Computed values

| formula | symmetry | system | theory | remark | result | measured |
|---|---|---|---|---|---|---|
| Au₃Co₃Fe₂ | Pmmm, No. 47 | 8 GPa | DFT (PBE) | - | density of states N(E) averaged over approximately EF ± 0.2 eV 0.811 states/eV per atom; spin polarisation in the vicinity of the Fermi level -64.39 %; highest spin moment of any atom 2.965 μB | - |
| GaSb₂Tl | P4/mmm, No. 123 | at the lattice parameters of TlGaBi₂ | rev-vdW-DF2 | doubtful: the k-mesh, or the interpolation on it, may be too coarse | density of states N(E) averaged over approximately EF ± 0.2 eV 0.436 states/eV per atom; average electron speed at the Fermi level 6.670 10⁵ m/s | - |
| CN₄Ti₅ | C2/m, No. 12 | +0.75% shear, axes [001] and [010] | DFT (PBEsol) | - | density of states N(E) averaged over approximately EF ± 0.2 eV 0.349 states/eV per atom; strain energy Es 0.372 meV atom⁻¹; shear stress component 1.690 GPa | - |
| Nb₂SSe₃ | - | nanosheet | DFT (PBE) | - | density of states N(E) averaged over approximately EF ± 0.2 eV 0.816 states/eV per atom | - |
| CMoNZr | P-3m1, No. 164 | - | PW91 | - | density of states N(E) averaged over approximately EF ± 0.2 eV 0.585 states/eV per atom | - |
| γ''-NbNi₃ | I4/mmm, No. 139 | - | DFT (PBE) | - | density of states N(E) averaged over approximately EF ± 0.2 eV 0.435 states/eV per atom; average electron speed at the Fermi level 3.924 10⁵ m/s | - |
| Se₅TaV | I4mm, No. 107 | 1 GPa | DFT (PBEsol) | - | density of states N(E) averaged over approximately EF ± 0.2 eV 0.651 states/eV per atom | - |
| Ge₃LaRh | I4mm, No. 107 | -2.4% (110) biaxial strain | DFT (PBEsol) | - | density of states N(E) averaged over approximately EF ± 0.2 eV 0.349 states/eV per atom; strain energy Es 13.55 meV atom⁻¹; avg. in-plane stress (+ = tension) -4.678 GPa | - |
| Ru₅Ta₃W₂ | P2/m, No. 10 | - | DFT (r2SCAN) | - | density of states N(E) averaged over approximately EF ± 0.2 eV 0.577 states/eV per atom | - |
| SnGe | I-4m2 | +0.5% biaxial strain in the (110) plane | DFT (PBE) | - | density of states N(E) averaged over approximately EF ± 0.2 eV 0.459 states/eV per atom; average electron speed at the Fermi level 12.05 10⁵ m/s; strain energy Es 0.366 meV atom⁻¹; avg. in-plane stress (+ = tension) 0.546 GPa | - |
| YGa3N4 | Cmmm | - | DFT (LDA) | doubtful | density of states N(E) averaged over approximately EF ± 0.2 eV 0.072 states/eV per atom | - |
| As₂CaV₂ | P-3m1, No. 164 | +1.5% biaxial strain parallel to (0001), zero out-of-plane strain | DFT (LDA) | - | density of states N(E) averaged over approximately EF ± 0.2 eV 0.477 states/eV per atom; strain energy Es 6.295 meV atom⁻¹; avg. in-plane stress (+ = tension) 3.475 GPa | - |
| As₂Nb₃P₂Ta | Pmm2, No. 25 | - | DFT (PBEsol) | - | density of states N(E) averaged over approximately EF ± 0.2 eV 0.168 states/eV per atom | - |
| WVC2 | Pmm2 | - | DFT (r2SCAN) | - | density of states N(E) averaged over approximately EF ± 0.2 eV 0.733 states/eV per atom; average electron speed at the Fermi level 2.906 10⁵ m/s | - |
| Bi₃Ga₂In | P3m1, No. 156 | +0.75% (10-10) biaxial strain | DFT (PBE) | - | density of states N(E) averaged over approximately EF ± 0.2 eV 0.140 states/eV per atom; strain energy Es 0.493 meV atom⁻¹; avg. in-plane stress (+ = tension) 0.426 GPa | - |
| Ca₂CoFeO₆ | Fm-3m, No. 225 | at the lattice parameters of Sr₂FeCoO₆ | DFT (PBEsol) | - | density of states N(E) averaged over approximately EF ± 0.2 eV 0.435 states/eV per atom; spin polarisation in the vicinity of the Fermi level -63.44 %; highest spin moment of any atom 2.707 μB | - |
| CuPt-ordered AsGa₂Sb | - | at the lattice parameters of Al₂AsSb | LAK | doubtful | density of states N(E) averaged over approximately EF ± 0.2 eV 0.008 states/eV per atom | - |
| CHfN₄W₄ | R3m, No. 160 | - | DFT (PBE) | - | density of states N(E) averaged over approximately EF ± 0.2 eV 0.534 states/eV per atom | - |
| GaCrP | P-62m | +1.6% uniaxial strain along [1-100], other dimensions held | RPBE | - | density of states N(E) averaged over approximately EF ± 0.2 eV 0.718 states/eV per atom; spin polarisation in the vicinity of the Fermi level -3.19 %; highest spin moment of any atom 0.932 μB | - |
| AsGa₂In₂N₃ | P3m1, No. 156 | 3 GPa | DFT (LDA) | doubtful: the k-mesh, or the interpolation on it, may be too coarse | density of states N(E) averaged over approximately EF ± 0.2 eV 0.206 states/eV per atom | - |
| Mn3GaN | Pm-3m | +1.6% biaxial strain in the (001) plane | DFT (PBE) | - | density of states N(E) averaged over approximately EF ± 0.2 eV 0.672 states/eV per atom; spin polarisation in the vicinity of the Fermi level -28.49 %; highest spin moment of any atom 1.028 μB | unstrained Mn3GaN (cubic, Pm-3m): ordered moment 2.34 μB (for Mn, 4.2 K) |
| FePtCo | Imm2 | - | DFT (PBE) | - | density of states N(E) averaged over approximately EF ± 0.2 eV 1.121 states/eV per atom; average electron speed at the Fermi level 2.715 10⁵ m/s; spin polarisation in the vicinity of the Fermi level -69.38 %; highest spin moment of any atom 2.800 μB | - |
| AgAuSn₃ | C2, No. 5 | +3.6% shear, axes [001] and [010] | DFT (PBEsol) | - | density of states N(E) averaged over approximately EF ± 0.2 eV 0.373 states/eV per atom; strain energy Es 1.531 meV atom⁻¹; shear stress component 0.605 GPa | - |
| NbO₆Pb₂Sb | Pmm2, No. 25 | - | optB86b-vdW | - | density of states N(E) averaged over approximately EF ± 0.2 eV 0.212 states/eV per atom | - |
| SiGe2C | P3m1 | - | vdW-DF | doubtful: it relaxed to a cell whose proportions differ from the given one's by over 8% | density of states N(E) averaged over approximately EF ± 0.2 eV 0.403 states/eV per atom; average electron speed at the Fermi level 6.133 10⁵ m/s | - |
| PbTe₂Zn | R-3m, No. 166 | - | DFT (PBEsol) | - | density of states N(E) averaged over approximately EF ± 0.2 eV 0.216 states/eV per atom; average electron speed at the Fermi level 6.171 10⁵ m/s | - |
| tetragonal tin monoxide | - | -1.2% (001) biaxial strain | PBEsol+D3(BJ) | - | density of states N(E) averaged over approximately EF ± 0.2 eV 0.064 states/eV per atom | - |
| FePtPdNi | Pmmm | - | DFT (PBEsol) | - | density of states N(E) averaged over approximately EF ± 0.2 eV 0.887 states/eV per atom; average electron speed at the Fermi level 3.112 10⁵ m/s; spin polarisation in the vicinity of the Fermi level -54.57 %; highest spin moment of any atom 3.120 μB | - |
| copper indium oxide | P3m1, No. 156 | -2.25% biaxial strain parallel to (0001), zero out-of-plane strain | DFT (PBE) | - | density of states N(E) averaged over approximately EF ± 0.2 eV 0.442 states/eV per atom; average electron speed at the Fermi level 1.894 10⁵ m/s; avg. in-plane stress (+ = tension) -5.814 GPa | - |
| BaCaO₆Ru₂ | I-42m, No. 121 | at the lattice parameters of SrCaRu₂O₆ | SCAN | - | density of states N(E) averaged over approximately EF ± 0.2 eV 0.756 states/eV per atom | - |
| FePdZn₂ | P4/mmm, No. 123 | at the lattice parameters of PdPtZn₂ | DFT (r2SCAN) | - | density of states N(E) averaged over approximately EF ± 0.2 eV 0.527 states/eV per atom; average electron speed at the Fermi level 4.736 10⁵ m/s; spin polarisation in the vicinity of the Fermi level -36.88 %; highest spin moment of any atom 3.034 μB | - |
| yttrium orthoferrite | R-3c, No. 167 | - | LAK | - | density of states N(E) averaged over approximately EF ± 0.2 eV 0.194 states/eV per atom; spin polarisation in the vicinity of the Fermi level -6.93 %; highest spin moment of any atom 4.124 μB | - |